## trinickel boride (001) [#62], B termination above Ni
DFT-r2SCAN results
perpendicular relaxation of the outermost boron atoms away from the slab's central plane: -0.35 Å

## NiTmC₂ (100) [#38], half a layer of Tm termination above NiC₂
DFT-r2SCAN results
perpendicular relaxation of the outermost thulium atoms away from the slab's central plane: -0.23 Å

## Bi4MgO8 [P-1], (10-1) surface, ending in Bi over O
DFT-r2SCAN results
perpendicular relaxation of the outermost bismuth atoms away from the slab's central plane: -0.14 Å

## Al₅Ni₂La (011) [#71], half a layer of La termination above Al
DFT-r2SCAN results
perpendicular relaxation of the outermost lanthanum atoms away from the slab's central plane: -0.31 Å

## WCrLa₃O₆S₃ (112̄0) [#176], half a layer of La termination above S
DFT-r2SCAN results
perpendicular relaxation of the outermost lanthanum atoms away from the slab's central plane: -0.48 Å

## AgCaF₃ (001) [#62], 2 F termination above F
DFT-r2SCAN results
perpendicular relaxation of the outermost fluorine atoms away from the slab's central plane: -0.40 Å

## Mo₆HoSe₈ (112̄0) [#148], Se termination above Se and Mo
DFT-r2SCAN results
perpendicular relaxation of the outermost selenium atoms away from the slab's central plane: 0.05 Å

## BaZnCl4 [Pbcn], (010) surface, ending in 2 Cl over Ba
r²SCAN+rVV10 results
perpendicular relaxation of the outermost chlorine atoms away from the slab's central plane: 0.03 Å

## florenskyite (FeTiP), (001) slab, Fe termination above P
DFT-r2SCAN results
perpendicular relaxation of the outermost iron atoms away from the slab's central plane: -0.05 Å

## Cu2BeSiS4 [I-42m], (102) surface, ending in Cu2BeSiS4 over Cu2BeSiS4
DFT-r2SCAN results
perpendicular relaxation of the outermost beryllium atoms away from the slab's central plane: -0.44 Å
perpendicular relaxation of the outermost silicon atoms away from the slab's central plane: -0.71 Å
perpendicular relaxation of the outermost copper atoms away from the slab's central plane: -0.43 Å

## Nb₅Sr₅O₁₇ (010) [#58], O termination above Sr
DFT-r2SCAN results
perpendicular relaxation of the outermost oxygen atoms away from the slab's central plane: -0.06 Å

## Ag₅LaBa₂S₆ (101̄) [#12], Ag termination above AgS
DFT-r2SCAN results
perpendicular relaxation of the outermost silver atoms away from the slab's central plane: -0.31 Å